At the r2SCAN+rVV10 level, SiCl4/β-Si3N4(0001) with 6.0 F nm⁻² and 6.0 NH nm⁻² (coverage 0.67 per nm², intact) shows a closest nonbonded contact between adsorbate Cl and surface F of 2.98 Å and a largest change in Si–Cl bond distance upon adsorption of 0.010 Å.
At the r2SCAN+rVV10 level, atomic Cl adsorbed on fluorinated rutile SnO2(110), with 4.7 terminal F and 4.7 bridging F per nm² (coverage 0.78 per nm²) shows a closest nonbonded contact between adsorbate Cl and surface F of 2.68 Å.